CaLiH$_3$ (R-3c)
functional: DFT-r2SCAN
net magnetization: 0.00 Bohr magnetons per atom

SrZn2O3 (Cmc21)
functional: DFT-r2SCAN
E$_{form}$: -2.07 eV atom⁻¹